First-principles data

- monoclinic As3 P1 Se6 (No. 6): vdW-DF3-opt2 (remark: doubtful: it includes the strain energy of another functional's geometry) heat of formation -0.1 eV per atom
- monoclinic Mg1 O3 Si1 (No. 12): optB86b-vdW (remark: doubtful: it includes the strain energy of another functional's geometry) heat of formation -3.0 eV per atom; vs observed: Mg1 O3 Si1 (enstatite, Pbca): formation enthalpy = -1545.6 kJ/mol, or -3.2038 eV/atom (298 K, assessed for consistency with phase equilibria)
- tetragonal Ir1 Mo6 Pt1 (No. 123): hybrid DFT (HSE06) (remark: doubtful: it includes the strain energy of another functional's geometry) heat of formation 0.0 eV per atom
- tetragonal Cs1 Mg1 P1 (No. 129): DFT (r2SCAN) heat of formation -0.8 eV per atom
- cubic Ag1 Li2 Sn1 (No. 225): SCAN heat of formation -0.3 eV per atom
- rhombohedral B1 Br2 K1 O3 Zn2 (No. 155): DFT (r2SCAN) heat of formation -2.0 eV per atom
- Rh3P3I5Cl (P31m): HSE06+D3(BJ) heat of formation -0.7 eV per atom
- trigonal In1 S1 Sb1 Se2 (No. 156): r2SCAN+D3(BJ) heat of formation -0.5 eV per atom